Calculations on F-43m AlAs(110) on P21/c Ca3WO6(10-1) with r2SCAN+rVV10 with HSE06 band edges yield a valence-band offset (AlAs minus Ca$_{3}$WO$_{6}$) of 3.16 eV and a conduction-band offset (AlAs minus Ca$_{3}$WO$_{6}$) of 0.521 eV.
Calculations on P4/nmm AgLaOS(001) on P21 Te2O5(100) with r2SCAN+rVV10 with HSE06 band edges yield a valence-band offset (AgLaOS minus Te$_{2}$O$_{5}$) of 1.68 eV and a conduction-band offset (AgLaOS minus Te$_{2}$O$_{5}$) of 0.743 eV.
Calculations on R-3c LaAlO3(10-14) on Fm-3m K2O(110), fit 2 with r2SCAN+rVV10 with HSE06 band edges yield a valence-band offset (LaAlO$_{3}$ minus K$_{2}$O) of -1.76 eV and a conduction-band offset (LaAlO$_{3}$ minus K$_{2}$O) of 0.264 eV.
Calculations on GaP(110) covered by KLuS$_{2}$(10$\bar{1}$4) with r2SCAN+rVV10 with HSE06 band edges yield a valence-band offset (KLuS$_{2}$ minus GaP) of -0.789 eV and a conduction-band offset (KLuS$_{2}$ minus GaP) of 0.281 eV.
Calculations on trigonal La$_{2}$O$_{3}$(0001) covered by SnSe$_{2}$(0001) with r2SCAN+rVV10 with HSE06 band edges yield a valence-band offset (SnSe$_{2}$ minus La$_{2}$O$_{3}$) of -0.195 eV and a conduction-band offset (SnSe$_{2}$ minus La$_{2}$O$_{3}$) of -4.20 eV.
With r2SCAN+rVV10 with HSE06 band edges, we obtain for CuInO$_{2}$(01$\bar{1}$2) covered by Cu$_{2}$O(111) a valence-band offset (Cu$_{2}$O minus CuInO$_{2}$) of 0.424 eV and a conduction-band offset (Cu$_{2}$O minus CuInO$_{2}$) of 0.689 eV.
With r2SCAN+rVV10 with HSE06 band edges, we obtain for SnSe$_{2}$(0001) covered by AgCl(111) a valence-band offset (AgCl minus SnSe$_{2}$) of 0.164 eV and a conduction-band offset (AgCl minus SnSe$_{2}$) of 1.25 eV.
Calculations on RbBr(100) covered by Ag$_{2}$BaSnS$_{4}$(001) with r2SCAN+rVV10 with HSE06 band edges yield a valence-band offset (Ag$_{2}$BaSnS$_{4}$ minus RbBr) of 1.89 eV and a conduction-band offset (Ag$_{2}$BaSnS$_{4}$ minus RbBr) of -2.15 eV.
Calculations on CuInS$_{2}$(101) covered by Nd$_{2}$O$_{2}$S(0001) with r2SCAN+rVV10 with HSE06 band edges (remark: 4f levels left out) yield a valence-band offset (Nd$_{2}$O$_{2}$S minus CuInS$_{2}$) of -0.977 eV and a conduction-band offset (Nd$_{2}$O$_{2}$S minus CuInS$_{2}$) of 1.73 eV.
Calculations on Ba$_{2}$ZrS$_{4}$(001) covered by MgBe$_{2}$N$_{2}$(0001) with r2SCAN+rVV10 with HSE06 band edges yield a valence-band offset (MgBe$_{2}$N$_{2}$ minus Ba$_{2}$ZrS$_{4}$) of 0.103 eV and a conduction-band offset (MgBe$_{2}$N$_{2}$ minus Ba$_{2}$ZrS$_{4}$) of 4.17 eV.
Calculations on SnO$_{2}$(110) covered by BAs(110) with r2SCAN+rVV10 with HSE06 band edges yield a valence-band offset (BAs minus SnO$_{2}$) of 2.75 eV and a conduction-band offset (BAs minus SnO$_{2}$) of 1.65 eV.
Calculations on MoSe$_{2}$(0001) covered by Y$_{2}$SiO$_{5}$(20$\bar{1}$) with r2SCAN+rVV10 with HSE06 band edges yield a valence-band offset (Y$_{2}$SiO$_{5}$ minus MoSe$_{2}$) of -1.84 eV and a conduction-band offset (Y$_{2}$SiO$_{5}$ minus MoSe$_{2}$) of 3.32 eV.
Calculations on SrSe(100) covered by SrS$_{2}$(100), lattice match 2 with r2SCAN+rVV10 with HSE06 band edges yield a valence-band offset (SrS$_{2}$ minus SrSe) of 0.897 eV and a conduction-band offset (SrS$_{2}$ minus SrSe) of 0.333 eV.
Calculations on ZnIn$_{2}$Te$_{4}$(001) covered by YCuO$_{2}$(11$\bar{2}$2), lattice match 2 with r2SCAN+rVV10 with HSE06 band edges yield a valence-band offset (YCuO$_{2}$ minus ZnIn$_{2}$Te$_{4}$) of -0.602 eV and a conduction-band offset (YCuO$_{2}$ minus ZnIn$_{2}$Te$_{4}$) of 1.88 eV.
Calculations on ScPdSb(110) covered by CaTiO$_{3}$(001) with r2SCAN+rVV10 with HSE06 band edges yield a valence-band offset (CaTiO$_{3}$ minus ScPdSb) of -3.99 eV and a conduction-band offset (CaTiO$_{3}$ minus ScPdSb) of -0.465 eV.
With r2SCAN+rVV10 with HSE06 band edges, we obtain for BaSnO$_{3}$(100) covered by Li$_{2}$S(111), lattice match 2 a valence-band offset (Li$_{2}$S minus BaSnO$_{3}$) of 1.01 eV and a conduction-band offset (Li$_{2}$S minus BaSnO$_{3}$) of 2.75 eV.
Calculations on Ba$_{2}$BiSbO$_{6}$(10$\bar{1}$4) covered by AgGaTe$_{2}$(110), lattice match 2 with r2SCAN+rVV10 with HSE06 band edges yield a valence-band offset (AgGaTe$_{2}$ minus Ba$_{2}$BiSbO$_{6}$) of 0.496 eV and a conduction-band offset (AgGaTe$_{2}$ minus Ba$_{2}$BiSbO$_{6}$) of -1.15 eV.
Calculations on GaP(111)A covered by YI$_{3}$(0001), lattice match 2 with r2SCAN+rVV10 with HSE06 band edges yield a valence-band offset (YI$_{3}$ minus GaP) of -0.469 eV and a conduction-band offset (YI$_{3}$ minus GaP) of 0.698 eV.
With r2SCAN+rVV10 with HSE06 band edges, we obtain for ZnO(11$\bar{2}$0) covered by RbLaO$_{2}$(10$\bar{1}$4) a valence-band offset (RbLaO$_{2}$ minus ZnO) of -0.526 eV and a conduction-band offset (RbLaO$_{2}$ minus ZnO) of 1.70 eV.
With r2SCAN+rVV10 with HSE06 band edges, we obtain for Gd$_{3}$BiO$_{3}$(100) covered by Ga$_{2}$AsP(001) [zincblende (100)] (remark: 4f levels left out) a valence-band offset (Ga$_{2}$AsP minus Gd$_{3}$BiO$_{3}$) of -1.13 eV and a conduction-band offset (Ga$_{2}$AsP minus Gd$_{3}$BiO$_{3}$) of 0.0124 eV.
Calculations on Fd-3m MgAl2O4(110) on P-4m2 Ga2AsP(100) [zincblende (110)] with r2SCAN+rVV10 with HSE06 band edges yield a valence-band offset (MgAl$_{2}$O$_{4}$ minus Ga$_{2}$AsP) of -3.87 eV and a conduction-band offset (MgAl$_{2}$O$_{4}$ minus Ga$_{2}$AsP) of 1.64 eV.
With r2SCAN+rVV10 with HSE06 band edges, we obtain for K$_{3}$Bi(0001) covered by CaSnF$_{6}$(01$\bar{1}$2) a valence-band offset (CaSnF$_{6}$ minus K$_{3}$Bi) of -7.62 eV and a conduction-band offset (CaSnF$_{6}$ minus K$_{3}$Bi) of 0.176 eV.
Calculations on Cu$_{2}$O(111) covered by RbLuO$_{2}$(0001) with r2SCAN+rVV10 with HSE06 band edges yield a valence-band offset (RbLuO$_{2}$ minus Cu$_{2}$O) of 0.642 eV and a conduction-band offset (RbLuO$_{2}$ minus Cu$_{2}$O) of 3.86 eV.
With r2SCAN+rVV10 with HSE06 band edges, we obtain for InP(110) covered by AgYTe$_{2}$(100) a valence-band offset (AgYTe$_{2}$ minus InP) of 0.478 eV and a conduction-band offset (AgYTe$_{2}$ minus InP) of 0.533 eV.
With r2SCAN+rVV10 with HSE06 band edges, we obtain for Cs$_{2}$Se$_{3}$(010) covered by LiCl(100) a valence-band offset (LiCl minus Cs$_{2}$Se$_{3}$) of -3.57 eV and a conduction-band offset (LiCl minus Cs$_{2}$Se$_{3}$) of 2.68 eV.
With r2SCAN+rVV10 with HSE06 band edges, we obtain for triclinic HfZrO$_{4}$(101) [baddeleyite (-101)] covered by SiO$_{2}$(100) [P4$_{1}$2$_{1}$2] a valence-band offset (SiO$_{2}$ minus HfZrO$_{4}$) of -0.241 eV and a conduction-band offset (SiO$_{2}$ minus HfZrO$_{4}$) of 1.95 eV.
Calculations on K$_{2}$PtS$_{2}$(011) covered by ZnSe(110), lattice match 2 with r2SCAN+rVV10 with HSE06 band edges yield a valence-band offset (ZnSe minus K$_{2}$PtS$_{2}$) of -1.21 eV and a conduction-band offset (ZnSe minus K$_{2}$PtS$_{2}$) of -1.28 eV.
Calculations on MgAl$_{2}$O$_{4}$(100) covered by tetragonal HfO$_{2}$(001) with r2SCAN+rVV10 with HSE06 band edges yield a valence-band offset (HfO$_{2}$ minus MgAl$_{2}$O$_{4}$) of 0.945 eV and a conduction-band offset (HfO$_{2}$ minus MgAl$_{2}$O$_{4}$) of -0.0209 eV.
With r2SCAN+rVV10 with HSE06 band edges, we obtain for BaHBr(001) covered by Si(111) a valence-band offset (Si minus BaHBr) of 1.90 eV and a conduction-band offset (Si minus BaHBr) of -1.06 eV.
Calculations on R-3m CaCN2(11-20) on I4/m Ga2Te5(101) with r2SCAN+rVV10 with HSE06 band edges yield a valence-band offset (CaCN$_{2}$ minus Ga$_{2}$Te$_{5}$) of -1.05 eV and a conduction-band offset (CaCN$_{2}$ minus Ga$_{2}$Te$_{5}$) of 2.31 eV.
With r2SCAN+rVV10 with HSE06 band edges, we obtain for LiCl(100) covered by LiC(112), lattice match 2 a valence-band offset (LiC minus LiCl) of 1.00 eV and a conduction-band offset (LiC minus LiCl) of -2.25 eV.
With r2SCAN+rVV10 with HSE06 band edges, we obtain for Pnma BaH2(100) on Fm-3m KCl(100), fit 2 a valence-band offset (BaH$_{2}$ minus KCl) of 2.82 eV and a conduction-band offset (BaH$_{2}$ minus KCl) of 0.111 eV.